First-principles data

According to DFT (r2SCAN), ZrTi2C (P63/mmc) has a formation energy per atom of -0.52 eV atom⁻¹.
At the r2SCAN+U level, dinickel trioxide (Ni2O3) (Ia-3) shows a formation energy per atom of -0.92 eV atom⁻¹. Experiment gives Ni2O3 (phase not stated) a formation enthalpy of -489.5 kJ/mol.
At the DFT (r2SCAN) level, a (211)-oriented surface of cobalt vanadium silicide Co2VSi (Fm-3m) shows a workfunction of 4.30 eV.
According to DFT (r2SCAN), the strontium zinc molybdenum nitride SrZn2MoN4 (P6522) has a formation energy per atom of -0.55 eV atom⁻¹.
At the DFT (r2SCAN) level, ordered Hf0.5Zr1.5C (P-3m1) shows an atomic volume of 17.1 Å3/atom.
According to r2SCAN+rVV10, orthorhombic germanium monoselenide has a formation energy per atom of -0.21 eV atom⁻¹. Experimentally, GeSe (Pnma) has a formation enthalpy of -50.3 kJ/mol (298.15 K, fluorine combustion calorimetry).
At the r2SCAN+U level, the calcium copper oxide CaCuO2 (P6122) shows an energy gain ΔE of the lowest spin order identified, collinear or noncollinear, vs. the candidate's own order of 10.8 meV per magnetic atom, a stabilisation energy of non-collinear magnetic order at fixed crystal structure of 6.6 meV per magnetic atom, an angle between the nearest non-collinear spins of 120 degrees, an energy lowering from the most stable collinear to a non-collinear spin structure of 6.2 meV per magnetic atom, an energy lowering from the most stable planar or collinear to a non-coplanar spin structure of 0.0 meV per magnetic atom and an energy of the FM state above the lowest magnetic order (collinear or noncollinear) of 133 meV per magnetic atom.
At the DFT (r2SCAN) level, the Mn-Pd-Au compound Mn5Pd2Au (P4/mmm) shows a total magnetic moment per atom of 0.00 Bohr magnetons per atom.
According to r2SCAN+rVV10, B4O5S (P1) has a G-modulus of 21 GPa and a Young's modulus of 48 GPa.
At the DFT (r2SCAN) level, the manganese nickel silicide MnNi3Si8 (Pm-3m) (remark: the magnetic order is undecided) shows a largest site-resolved magnetic moment of 1.22 μ_B, a magnetization of 0.08 T, a magnitude of the spin polarization at the Fermi level of 37 % and an energy of the lowest non-ferromagnetic order relative to the ferromagnetic state of 0.0 meV per magnetic atom.
At the r2SCAN+U level, Zn2FeScO5 (Pm) shows a formation energy per atom of -2.32 eV atom⁻¹.
At the DFT (r2SCAN) level, the gallium hafnium oxide Ga2HfO3 (P21/c) shows a formation energy per atom of -2.45 eV atom⁻¹.
According to r2SCAN+rVV10, the (100) surface of LiGeTe2 (P-1) has a VBM depth below vacuum of 4.65 eV.
At the r2SCAN+U level, NiPtGeO5 (P21/c) shows a density ρ of 8.37 g/cm^3 and an E_hull (compound itself excluded from the hull) of 49 meV/atom.
According to r2SCAN+rVV10, PtOF2 (Cmc21) has a density ρ of 8.84 g/cm^3, an E_hull (compound itself excluded from the hull) of 3 meV/atom and an atomization energy per atom of 3.85 eV atom⁻¹.
At the r2SCAN+rVV10 level, chalcopyrite copper aluminum telluride shows a bulk modulus K of 59 GPa.
According to DFT (r2SCAN), the zinc gallium oxide Zn2Ga2O5 (P-1) has an atomic volume of 10.5 Å3/atom.
At the r2SCAN+rVV10 level, the gold bismuth sulfide Au4Bi2S (P21/m) shows a formation energy per atom of -0.03 eV atom⁻¹.
According to DFT (r2SCAN), iron monoaluminide (FeAl) (P21/m) has a formation energy per atom of -0.22 eV atom⁻¹. Measurements on FeAl (Pm-3m) find a formation enthalpy of -51.04 kJ/mol (298 K).
At the DFT (r2SCAN) level, the lithium copper oxide Li2Cu2O3 (P-1) shows an atomic volume of 9.6 Å3/atom.
According to DFT (r2SCAN), the strontium gold aluminum arsenide SrAu5Al2As (R3m) has a formation energy per atom of -0.53 eV atom⁻¹.
According to r2SCAN+rVV10, CoGaSe3 (P-3m1) has a formation energy per atom of -0.46 eV atom⁻¹.
According to DFT (r2SCAN), the barium chromium ruthenium hydride BaCrRuH6 (Cc) has an E_hull (compound itself excluded from the hull) of 36 meV/atom.
At the DFT (r2SCAN) level, Si5P6H14 (I213) shows an ion-clamped dielectric constant (r²SCAN) of 1.48.
According to DFT (r2SCAN), Cd7CoCr22S40 (Cm) has a largest site-resolved magnetic moment of 3.31 μ_B and an energy of the lowest non-ferromagnetic order relative to the ferromagnetic state of -8 meV per magnetic atom.
At the r2SCAN+U+rVV10 level, Cr3Si4O12 (P-1) (remark: the magnetic order is undecided) shows a total magnetic moment per atom of 0.11 Bohr magnetons per atom.
According to DFT (r2SCAN), CoPd2Te2 (P321) has a largest site-resolved magnetic moment of 1.80 μ_B, a magnetization of 0.00 T, a magnitude of the spin polarization at the Fermi level of 0.00 % and an energy of the lowest non-ferromagnetic order relative to the ferromagnetic state of -65.9 meV per magnetic atom.
At the DFT (r2SCAN) level, Co9MnZrTm5Si2 (P3m1) (remark: 4f moments left out) shows a total magnetic moment per atom of 0.52 Bohr magnetons per atom.
At the DFT (r2SCAN) level, Sn2Ir11RhSc2B2 (P4mm) shows a bulk modulus K of 269 GPa.
According to r2SCAN+rVV10, the lithium chromium telluride LiCrTe2 (Fd-3m) has a bulk modulus K of 45 GPa.
At the DFT (r2SCAN) level, the manganese aluminum carbide MnAl3C3 (R3m) shows a bulk modulus K of 155 GPa.
According to r2SCAN+rVV10, Ta2O7C (P-1) has a density ρ of 6.56 g/cm^3, an E_hull (compound itself excluded from the hull) of 45 meV/atom and an atomization energy per atom of 7.00 eV atom⁻¹.